Computed values

Calculations on Zr substitution for Al at the (112)[1-10] symmetric tilt GB in CuAl2 (θ phase) (solute on the Al site 1.1 Å away from the interface plane, boundary area of 0.83 nm² per solute atom) with r2SCAN (remark: not checked against measurements) yield a segregation energy from substitutional solution in the CuAl2 bulk (negative when the solute is bound) of -0.16 eV.